{"compound": "Cl3Ga", "space_group": "Cmce", "system": "(001) facet", "method": "HSE06, as a correction to r2SCAN+rVV10", "remark": "about 0.4 eV more on a face of like energy", "ionisation potential at the HSE06 level [eV]": 8.76, "EA (HSE06) [eV]": 3.41}